Calculations on Pt3PdCoNiSi6 in Pm with SOGGA (remark: doubtful) yield a Pt₃PdNi₂Si₆–Pt₃PdCo₂Si₆ mixing energy (Pmm2 endmembers as reference) of -18.11 meV/atom.